CaPbCl4 (R-3m), 1 + 1 superlattice by SevenNet-l3i5 (machine-learned potential) → shear modulus (Hill average) 9.86 GPa, Young's modulus (Hill average) 27.28 GPa, Poisson's ratio (Hill average) 0.384, longitudinal speed of sound in a polycrystal 3.659 km/s, transverse speed of sound in a polycrystal 1.590 km/s, elastic Debye temperature 176.9 K
PtPdTe4 (P2/m) by rVV10 (remark: doubtful: it includes the strain energy of another functional's geometry) → energy of formation -0.27 eV/atom
InGaSb2 (P3m1), 4 + 4 superlattice by PBEsol+D3(BJ) (remark: doubtful: it includes the strain energy of another functional's geometry) → energy of formation 0.00 eV/atom
ZrCl, sheet, two layers, turned 180°, Cl over Cl by PBE+D3(BJ) (remark: doubtful) → density of states within about 0.2 eV of the Fermi level 0.244 states/eV per atom
WSeS (R3m), 2 + 2 superlattice by GFN1-xTB (tight binding) → volume 17.9 Å³/atom
PdNiSiGe (Pm), 1 + 1 superlattice by DFT (LDA) → density of states within about 0.4 eV of the Fermi level 0.311 states/eV per atom
Nb2NO (R-3m) by DFT-PBEsol → energy of formation -1.42 eV/atom
BiSbSTe2, two-dimensional crystal, two layers, parallel, Te over S by PBE+D3(BJ) (remark: doubtful) → electron affinity 4.34 eV
W2S3Se (P3m1) by HSE06@PBE → calculated band gap 1.27 eV
GaAs by DFT-r2SCAN → bulk modulus 72 GPa; vs measured: bulk modulus 75 GPa (cubic)
ZrTi2VSi4 (Pmmm) by DFT-PBE → volume 15.1 Å³/atom
ZrScRu6C2 (P4/mmm), 1 + 1 superlattice by DFT-PBE → energy of formation -0.34 eV/atom